First-principles data

ZnCoHfSc [P4mm, tetragonal]
functional: HSEsol
remark: doubtful: the cell isn't fully relaxed
average DOS within approximately ±0.4 eV of the Fermi level: 0.451 states/eV per atom
spin polarization near the Fermi level: 15.60 %
maximum atom-resolved spin moment: 1.713 μB

BiLa6Sb3Te2 [P-1, triclinic]
functional: HSE06
average DOS within approximately ±0.4 eV of the Fermi level: 0.309 states/eV per atom